DFT results

LuYCsF7 in Amm2, orthorhombic | PBEsol | static relative permittivity: 8.2
rhombohedral Al4C3 in R-3m, rhombohedral, under +3.38% shear between [1-100] and [0001] | r2SCAN | static relative permittivity: 16.1
moissanite-6H (SiC), under biaxial strain of +3% in the (11-20) plane | PBEsol | static relative permittivity: 10.9 [experiment: unstrained SiC (6H, P63mc): static permittivity = 10.2 (low frequency)]
In3ScO6 in R3, rhombohedral | r2SCAN | static relative permittivity: 13.6
CaCs2Cl4 in I4/mmm, tetragonal | r2SCAN | static relative permittivity: 7.6
TlCsO2 in R-3m, rhombohedral, under biaxial strain of -0.75% in the (0001) plane | r²SCAN+D3(BJ)-ATM | static relative permittivity: 15.5
ordered Al2Hf0.5Ti0.5O5 in Amm2, orthorhombic | r²SCAN+D3(BJ) | static relative permittivity: 18.2
InScRb2I4Br2 in P-1, triclinic | PBEsol | static relative permittivity: 13.1
CdCsClBr2 in P2_1/m, monoclinic | r²SCAN+D3(BJ)-ATM | static relative permittivity: 7.4
CdZn7S6Se2 in P3m1 | PBEsol | static relative permittivity: 9.4
Cs6OTe2 in P-3m1, trigonal | PBEsol | static relative permittivity: 11.9
AlHg2KS4 in I222, orthorhombic, 1 GPa | r2SCAN | static relative permittivity: 9.4